CaBi$_2$ in Cmcm, No. 63 | LAK | formation energy -0.4 eV/atom
BaCuSF in P4/nmm, No. 129 | optB86b-vdW | formation energy -2.2 eV/atom
frankdicksonite (BaF$_2$) | r2SCAN | formation energy -4.2 eV/atom; vs observed: formation enthalpy = -1207.1 kJ/mol (298 K)
rutile OsO$_2$ | r2SCAN+D4 | formation energy -1.1 eV/atom; vs observed: formation enthalpy = -294.6 kJ/mol (tetragonal, 298 K)
scheelite-type PbWO$_4$ | SCAN | formation energy -2.0 eV/atom; vs observed: formation enthalpy = -268.1 kcal/mol (stolzite)
LiGaO$_2$ in Pna2$_1$, No. 33 | SCAN | formation energy -2.2 eV/atom
Ca3Ga3TaSi2O14 in P321 | HSE06+D3 | formation energy -2.8 eV/atom
ZnAl$_2$O$_4$ spinel in Fd$\bar{3}$m, No. 227 | r2SCANh | formation energy -2.9 eV/atom; vs observed: formation enthalpy = -2071.1 kJ/mol (cubic, 298 K)
Fe2P-type Pt$_2$Ge in P$\bar{6}$2m, No. 189 | PBEsol | formation energy -0.4 eV/atom
NbFeSb half-Heusler | PBE | formation energy -0.3 eV/atom
β-AgI in P63mc | vdW-DF2 | formation energy -0.3 eV/atom; vs observed: formation enthalpy = -14.9 kcal/mol, or -0.323 eV/atom (hexagonal)
Na$_6$Si$_3$OS$_8$ in P2$_1$/c, No. 14 | HSE06+D3 | formation energy -1.4 eV/atom
hexagonal Pd$_2$Ge in P$\bar{6}$2m, No. 189 | r2SCAN+D3 | formation energy -0.5 eV/atom
LaOBr in P4/nmm, No. 129 | BLYP (remark: it relaxed far from the starting structure) | formation energy -3.1 eV/atom
ScCu$_2$ in I4/mmm, No. 139 | PBE | formation energy -0.3 eV/atom
monoclinic Li2ZrO3 in C2/c | rev-vdW-DF2 | formation energy -2.9 eV/atom; vs observed: formation enthalpy = -1760.2 kJ/mol (298.15 K)